{"compound": "β-Si3N4(0001) with 6.0 NH2 and 6.0 NH per nm²", "system": "reaction N-H* + P(NMe2)3 → N-P(NMe2)2* + HNMe2 (first ligand exchange), 1.50 nm² cell", "method": "HSE06-D3(BJ)//r²SCAN+rVV10", "remark": "r2SCAN+rVV10 missed its lab check on barriers", "forward barrier from the adsorbed state [eV]": 1.98, "saddle-point energy relative to the reactant asymptote [eV]": 1.29, "reverse barrier height measured from the adsorbed product state [eV]": 2.29, "overall energy barrier including desorption (largest rise from any state to a subsequent one) [eV]": 1.98}
{"compound": "gas-phase ligand exchange Mo((CH3)3CN)2Cl2 + Al(CH3)3 → Mo((CH3)3CN)2(CH3)Cl + Al(CH3)2Cl", "method": "ωB97X-D3(BJ)", "interatomic distance R(Mo-C) of the newly created bond in the first product [Å]": 2.11, "Mayer bond order of the new Mo-C bond in the first product": 1.12, "partial atomic charge (Hirshfeld) on Mo in product 1 [e]": 0.70, "Al-Cl bond length in the second product (bond formed by the reaction) [Å]": 2.11, "second-product Mayer bond order for the newly created Al–Cl bond": 1.14, "Hirshfeld charge on Al in the second product [e]": 0.58}
{"compound": "amorphous Ga-Zn oxide (Ga:Zn = 1:1)", "system": "Ga atom (bonded to 4 O; 3.77 Å from the defect) at an O vacancy holding one H (charge +1; as H on metal; the missing O was bonded to 2 Ga and 1 Zn; nearest metals Ga at 1.8 Å, Ga at 1.9 Å, Zn at 2.6 Å, Zn at 2.9 Å and Ga at 3.3 Å)", "method": "r2SCAN meta-GGA", "remark": "not checked against measurements; a learned potential made the glass; without the cell's charged background, about 0.2 eV higher per unit of positive charge; with the core hole its sign may differ", "initial-state ΔBE(Ga 1s) vs. the Ga mean in the defect-free film [eV]": -0.28, "defect-induced initial-state shift in the Ga 1s binding energy of the same atom [eV]": -0.02}
{"compound": "a shorted capacitor of polar (Pca21) Hf0.5Zr0.5O2 (001) between Ti-ended TiN(111) electrodes", "system": "8 cation planes thick, ordered alloy, rock-salt TiN strained to fit the film, abrupt single-domain model, polarization counted from cubic fluorite, with 1/2 O removed and 1/2 N added for each outermost cation at its top interface, polarized toward the top interface", "method": "RPBE on r²SCAN+rVV10 geometries", "remark": "not checked against measurements; the film became distorted at an interface; the reference film became distorted at an interface", "Δ(E_CBM − EF) at the top interface relative to the stoichiometric termination [eV]": 0.13}